Simulation summary

lutetium tungsten nitride (LuWN3) [#6] by AM05 → calculated direct band gap 0.627 eV
Sc6Os3RuAu2 intermetallic [#107] by DFT-r2SCAN → volume 17 Å³ per atom
copper cadmium titanium sulfide (Cu2CdTiS4) [#121] by AM05 → G_VRH 17.59 GPa, VRH Young's modulus 49.05 GPa, C11 97.09 GPa, C12 71.61 GPa, C13 67.80 GPa
CoInSi [P21/m], +3% biaxial strain in the (010) plane by DFT-r2SCAN → lowest zone-center optical phonon frequency (negative if imaginary) 102.8 cm^-1
CdAl2SeTe3 [#1], -1.5% [010] uniaxial strain by DFT-HSE06 → calculated direct band gap 2.519 eV
scandium aluminum nitride (Sc2AlN3) [#71], +1.2% [010] uniaxial strain by DFT-r2SCAN → volume 11 Å³ per atom
NbSiP [#129], shear strain of +1.5% between the [001] and [110] directions by DFT-HSE06 → calculated band gap 0.0 eV
AuGeSb [P213] by DFT-PBEsol (remark: without LO-TO splitting) → highest Γ-point phonon frequency 192 cm^-1
ordered AlP0.5As0.375Sb0.125 [#156], -0.75% [11-20] uniaxial strain by DFT-PBEsol → calculated direct band gap 0.431 eV
V2Al3 intermetallic [#12], under uniaxial strain of +2% in the [001] direction, other dimensions fixed by DFT-r2SCAN → lowest zone-center optical phonon frequency (negative if imaginary) 193.7 cm^-1
InGa5B2P8 [R3m] by MACE-MPA-0 (machine-learned potential) (remark: without LO-TO splitting) → highest Γ-point phonon frequency 578 cm^-1
TaCo2In intermetallic [#225] by DFT-PBEsol → elastic Debye temperature θ_D 377.3 K
Sn2GeSSe5 [#156] by rVV10 (remark: without LO-TO splitting) → highest Γ-point phonon frequency 279 cm^-1
Pt2CuAl intermetallic [#47] by DFT (LDA) → enthalpy of formation -0.7 eV per atom
cesium lead bismuth fluoride (CsPbBiF6) [#149] by DFT-PBEsol → m_e* 0.80 m₀
Ti6Nb4CoPd [I4/mmm] by DFT-r2SCAN → density of electronic states g(E) within roughly 0.4 eV on either side of the Fermi level 1.252 states/eV per atom
HfSn2S5Se [#8], under uniaxial strain of -4.5% in the [001] direction, other dimensions fixed by evGW0@PBEsol → calculated direct band gap 1.761 eV
PdNiAgIn2 intermetallic [#156], P = 4 GPa by DFT-PBEsol → density of electronic states g(E) within roughly 0.2 eV on either side of the Fermi level 0.519 states/eV per atom, Drude ħω_p (rms average over x, y and z) 6.315 eV, intraband plasma frequency ω_p (E ∥ ab) 6.702 eV, c-axis Drude plasma frequency 5.462 eV, (ρλ)_avg over directions 9.294 10⁻¹⁶ Ω m², (ρλ)_ab 8.663 10⁻¹⁶ Ω m²
MgBeSn2P2As2 [P1], +2% biaxial strain in the (001) plane by TASK → calculated band gap 1.4 eV
lithium copper gallium selenide (LiCuGa2Se4) [#82] by DFT-HSE06 → calculated band gap 2.1 eV
rock-salt lead(II) sulfide, shear strain of +3% between the [110] and [001] directions by DFT (LDA) → lowest zone-center optical phonon frequency (negative if imaginary) 68.51 cm^-1
LiBSe2 [#122], P = 1.5 GPa by DFT (LDA) → calculated band gap 1.9 eV
parascandolaite (potassium magnesium trifluoride) by DFT-PBEsol (remark: without LO-TO splitting) → highest Γ-point phonon frequency 469 cm^-1; vs experiment: highest zone-centre phonon 498 cm⁻¹ (cubic perovskite, highest of three infrared-active f1u modes, infrared absorption)
ordered In0.25Al0.75As0.25P0.75 [#38] by DFT-PBEsol → lowest zone-center optical phonon frequency (negative if imaginary) 52.70 cm^-1, mean κ_lat (T = 300 K) 24.30 W/(m·K), κ_l,avg (300 K, no isotope scattering) 24.34 W/(m·K)